Simulation summary

tetragonal LaFeIrGa<sub>2</sub> in No. 119 (using the LaFeIrSi<sub>2</sub> cell parameters) was studied in DFT-r2SCAN, where its magnetic moment per atom equals 0.4 μB per atom. Within SevenNet-l3i5 (machine-learned potential), tetragonal Ba<sub>6</sub>SnSiO<sub>2</sub> in No. 123 is found to have a formation energy from the elements of -1.3 eV per atom. rhombohedral LiYbS<sub>2</sub> in No. 166 was studied in HSEsol, where its mean atomic volume equals 19 Å³/atom. Within rev-vdW-DF2, trigonal SnMo<sub>3</sub>S<sub>6</sub>Te<sub>2</sub> in No. 156 is found to have a mean atomic volume of 21 Å³/atom. Within PET-MAD-S 1.6 (machine-learned potential), MoCr5AlGa in Pmm2 (-2.4% biaxial strain in the (001) plane) is found to have a mean atomic volume of 12 Å³/atom. Within DFT-HSE06, Fe2Co3Pd4 in C2/m is found to have a density of electronic states g(E) within roughly 0.2 eV on either side of the Fermi level of 0.329 states/eV per atom, a spin polarization near E<sub>F</sub> of -40.42 % and a maximum atom-resolved spin moment of 3.516 μB. Within DFT-r2SCAN, defect pyrochlore KTaO<sub>3</sub> is found to have a m<sub>h</sub>* (harmonic average over directions) of 1.363 m0. Within B3PW91, orthorhombic UO<sub>2</sub>Br in No. 63 (+0.8% uniaxial strain parallel to [100]) (remark: doubtful) is found to have a calculated band gap E<sub>g</sub> of 2.6 eV. Within DFT-r2SCAN, monoclinic Pt<sub>2</sub>Ru<sub>2</sub>GeSi<sub>3</sub> in No. 6 is found to have a mean atomic volume of 15 Å³/atom. Ta11Mn in Cmmm was studied in N12, where its density of electronic states g(E) within roughly 0.4 eV on either side of the Fermi level equals 1.165 states/eV per atom. Sr2Cu2ZnO2Se2 in I4/mmm was studied in GAM, where its formation energy from the elements equals -1.1 eV per atom. Within DFT (LDA), tetragonal OsIn<sub>3</sub> in No. 136 is found to have a calculated lowest direct band-gap energy E<sub>dir</sub> of 0.643 eV.